First-principles data

r2SCAN-D4/SMD//B3LYP-D4 gives the aqueous oxidation of the Si-H bond of Si(SiH3)3-H (a cluster model of silicon) by H2O2 with NH3 (3 further explicit waters, etchant at 1 mol/L, its parts already together, multistep oxidation) (remark: this method missed its lab check; the change with temperature is unreliable) a log₁₀(k_TST/s⁻¹) per bond (80 °C, [preassociated etchant] = 1 M) of 0.0.
r2SCAN gives Ta segregant at the N-terminated Cu(111)/WC-type TaN(0001) coincidence interface (most stable site, one solute atom per 0.66 nm², matched at 4:3 surface cells, rotated by 30°, TaN strained by -0.6% and -0.6%) (remark: an idealized interface, with no sites tried inside the TaN; the two sides sheared, so it depends on the coverage) a distance from the Ta solute to the nearest N atom of 1.99 Å, a distance from the Ta solute to the nearest Cu atom of 2.58 Å, an atoms-in-molecules (AIM) charge of the Ta solute atom of 1.93 e, an on-site moment of the Ta solute by Hirshfeld population analysis of 0.00 Bohr magnetons and a site volume of the Ta solute from Voronoi tessellation of 11.1 Å3.
r2SCAN+rVV10//rev-vdW-DF2 gives an adlayer of IrCp on Ir(211) (1.82 nm² cell) (remark: not checked against measurements; lies above a mixture of thinner and denser layers in rev-vdW-DF2) an average formation energy per adsorbate at a coverage of 3.8 nm⁻², relative to bulk Ir and gas-phase CH₄ and H₂ of 5.34 eV.
rev-vdW-DF2 with spin-orbit coupling gives 4L WS₂ (AbA/BcB/CbC/BcB) (sites lettered from the bottom, anions in capitals) (remark: not checked against measurements) a share of the CBM partial charge density in layer 1 from the bottom of 34 %, a share of the CBM partial charge density in layer 2 from the bottom of 41 %, a share of the CBM partial charge density in layer 3 from the bottom of 16 % and a share of the CBM partial charge density in layer 4 from the bottom of 10 %.
vdW-DF2 predicts that SiMe3(NMe2) adsorbed on TiN(111), with a full layer of NH in the places of the next N (coverage 1.08 per nm², intact) (remark: not checked against measurements; an idealized termination) has an adsorption energy, defined as E(adsorbate/surface) − E(surface) − E(free adsorbate) of -0.60 eV.
rev-vdW-DF2//r2SCAN+rVV10 predicts that MoCl5 adsorbed on Ru(0001) surface with a full monolayer of hydrogen adsorbed at fcc sites (1.01 nm² cell) (remark: not checked against measurements; crowded by its periodic images; the adsorbed molecule is an ion) has a molecular E_ads, negative for exothermic adsorption of -0.63 eV.
r2SCAN gives an unsupported (100) film with a thickness of 0.77 nm, made of nickel monosilicide (NiSi) [Pnma, No. 62] (12 atomic layers, both faces Si-terminated and cut 0.87 Å above the next Ni layer, with 5.4 H atoms/nm² adsorbed in an ordered layer on the top face) (remark: not checked against measurements) an adsorption energy per H atom relative to ½ H₂ (negative = bound, no ZPE) of -0.50 eV.
transition-state theory on rev-vdW-DF2//r2SCAN+rVV10 predicts that the reaction EtI → C2H4I* + H* (by C-H scission; EtI = iodoethane) on Cu (111), bare (0.88 nm² cell, gas at 10 Pa) (remark: this method missed its lab check on sticking probabilities; a lower path may exist; with estimated vibrations) has a base-10 logarithm of the unimolecular rate constant from the adsorbed state in s⁻¹ at 250 °C of -0.3.